At the r2SCAN level, CaGe2Ir2 (I4/mmm, tetragonal) shows an ab-plane electron-phonon resistivity at 300 K of 26.05 μΩ-cm, a c-axis ρ_e-ph at 300 K of 30.87 μΩ-cm, an e-ph coupling constant of 0.774 and an electron mean free path λ (300 K) of 3.962 nm.

According to r2SCAN0+SOC, In4Al3P2Sb5 (R3m, rhombohedral) has a volume of 29 Å3/atom.

At the PET-MAD-S 1.6 (machine-learned potential) level, anti-CdI2-type Ti2O shows a wavenumber of the lowest-lying optical phonon at the Brillouin zone centre (negative if imaginary) of 163.5 cm-1.

According to PBEsol+DMFT, Y3PdAg2 (P4/mmm, tetragonal) has a largest paramagnetic-state d-shell local moment at long times of 0.020 μ_B, a largest instantaneous d-electron local moment of 0.744 μ_B and a QP mass enhancement of 1.002.

According to PET-OMAD-S (machine-learned potential), LaSc2Ga2N5 (R-3m, rhombohedral) has a Hill shear modulus of 67.35 GPa, a Young's modulus (Voigt–Reuss–Hill average) of 180.9 GPa, an elastic constant C11 of 326.8 GPa, an elastic constant C12 of 200.8 GPa, an elastic constant C13 of 66.10 GPa and an elastic constant C33 of 412.0 GPa.

According to r2SCAN+D4, BaHBrCl (Pm, monoclinic) has a volume of 27 Å3/atom.

At the r2SCAN level, BeO (P42/mnm) (+1% uniaxial strain along [001], other dimensions held) shows a calculated direct band gap of 7.983 eV. When unstrained BeO (P63mc) is measured, the band gap is 10.6 eV.

According to AM05, CsNa2LaI6 (R3) (remark: doubtful) has a hole effective mass (harmonic mean over directions) of 1.836 m0.

According to r2SCAN, Zr2Cu2GeSiSb2 (P-4m2, tetragonal) (at the lattice parameters of Zr2Cu2GeSiAs2) has a mean density of states in a window of roughly ±0.2 eV centred on E_F of 0.196 states/eV per atom.

According to MACE-MPA-0 (machine-learned potential), AgLiCdO2 (P3m1, trigonal) (remark: doubtful: the cell is unstable against strain in DFT) has an elastic constant C11 of 76.41 GPa, an elastic constant C12 of 74.83 GPa, an elastic constant C13 of 65.93 GPa, an elastic constant C33 of 128.7 GPa and an elastic constant C44 of -9.40 GPa.

At the rev-vdW-DF2 level, Al2SSe2 (C2/m, monoclinic) shows a volume of 23 Å3/atom.

According to r2SCAN, AgGa4AlTe8 (P-42m, tetragonal) has a wavenumber of the lowest-lying optical phonon at the Brillouin zone centre (negative if imaginary) of 34.72 cm-1.